{"compound": "PbFe3P4O14", "space_group": "P21/c", "method": "r2SCAN+U", "me* [mₑ]": 15.00}
{"compound": "sodium thioantimonate", "space_group": "I-43m", "method": "r2SCAN", "me* [mₑ]": 1.00}
{"compound": "La3CsCCl6", "space_group": "C2/m", "method": "r2SCAN+rVV10", "me* [mₑ]": 0.49}
{"compound": "MnBa3S5", "space_group": "I4/mcm", "method": "r2SCAN+rVV10", "me* [mₑ]": 3.00}
{"compound": "LiCa2AuN2", "space_group": "P42/mnm", "method": "r2SCAN", "me* [mₑ]": 0.91}
{"compound": "C11H11CdN3O8", "space_group": "P-1", "method": "r2SCAN+rVV10", "me* [mₑ]": 21.00}
{"compound": "Nb3MgBi6O18", "space_group": "P1", "method": "r2SCAN", "me* [mₑ]": 5.50}
{"compound": "EuB12H12", "space_group": "P31c", "method": "r2SCAN", "me* [mₑ]": 4.60}
{"compound": "KAs4O6At", "space_group": "P6/mmm", "method": "r2SCAN+rVV10", "me* [mₑ]": 0.47}
{"compound": "SrIn2P2", "space_group": "R-3m", "method": "r2SCAN+rVV10", "me* [mₑ]": 0.11}
{"compound": "FeLaCaSbO6", "space_group": "P1", "method": "r2SCAN+U", "me* [mₑ]": 0.55}
{"compound": "OsPtSrO6", "space_group": "P312", "method": "r2SCAN", "me* [mₑ]": 3.20}
{"compound": "IrGaSrO5", "space_group": "C2/c", "method": "r2SCAN", "me* [mₑ]": 4.90}
{"compound": "Ba2SeICl", "space_group": "P3m1", "method": "r2SCAN+rVV10", "me* [mₑ]": 0.60}
{"compound": "KAgCr2O7", "space_group": "Pnma", "method": "r2SCAN", "me* [mₑ]": 4.90}
{"compound": "Ni5Li4O10", "space_group": "P-1", "method": "r2SCAN+U", "me* [mₑ]": 3.20}
{"compound": "Li6NICl2", "space_group": "C2/m", "method": "r2SCAN", "me* [mₑ]": 0.44}
{"compound": "ordered In0.5Al0.5Sb", "space_group": "I-42d", "method": "r2SCAN+rVV10", "me* [mₑ]": 0.10}
{"compound": "Ag3UBr2Cl6", "space_group": "C2/m", "method": "r2SCAN+U", "me* [mₑ]": 16.00}
{"compound": "xenon tetrafluoride", "space_group": "P21/c", "method": "r2SCAN+rVV10", "me* [mₑ]": 2.60}
{"compound": "Mo2CaBa3O9", "space_group": "C2", "method": "r2SCAN+U", "me* [mₑ]": 2.00}
{"compound": "C13H10BrF3N2O2", "space_group": "P-1", "method": "r2SCAN+rVV10", "me* [mₑ]": 6.50}
{"compound": "calcium carbonate-IIIb", "method": "r2SCAN", "me* [mₑ]": 2.80}
{"compound": "PaGaTl2F8", "space_group": "I-4m2", "method": "r2SCAN", "me* [mₑ]": 40.00}
{"compound": "CrInCs2Cl6", "space_group": "Fm-3m", "method": "r2SCAN+U+rVV10", "me* [mₑ]": 3.00}
{"compound": "C11H17CdCl2N3", "space_group": "P-1", "method": "r2SCAN+rVV10", "me* [mₑ]": 15.00}
{"compound": "ScN2H6Cl3", "space_group": "P-1", "method": "r2SCAN+rVV10", "me* [mₑ]": 5.30}
{"compound": "Fe2YBr8", "space_group": "Cm", "method": "r2SCAN+U+rVV10", "me* [mₑ]": 22.00}
{"compound": "C9H12N4S2", "space_group": "Fdd2", "method": "r2SCAN+rVV10", "me* [mₑ]": 2.80}
{"compound": "ZnCoKH6", "space_group": "P312", "method": "r2SCAN", "me* [mₑ]": 1.30}
{"compound": "C14H26CdN2O14S2", "space_group": "P-1", "method": "r2SCAN+rVV10", "me* [mₑ]": 4.30}
{"compound": "CaC2O4·3H2O", "space_group": "P-1", "method": "r2SCAN+rVV10", "me* [mₑ]": 8.00}